Crystal & Space group & Theory & Remark & Result \\
\hline
HfN3VZr & P3m1, #156 & r2SCAN & doubtful & electronic DOS in a window of about ±0.2 eV centered on the Fermi energy 0.493 states/eV per atom \\
W & - & r2SCAN & - & electronic DOS in a window of about ±0.2 eV centered on the Fermi energy 0.393 states/eV per atom; avg. Fermi velocity vF 8.689 10⁵ m/s \\